Calculated properties

WC gives substitutional vanadium on the tin site in Cd2 Ge1 O8 Sn2 in P-1 (1 out of 4) (remark: doubtful: it includes the strain energy of another functional's geometry) a ΔE_sub of -3.20 eV.
r²SCAN predicts that Ag substituting for Zn (site 2 of 2) in Cd2HgZn2S5 in R3m (1 in 8) has a ΔE_sub of 2.37 eV.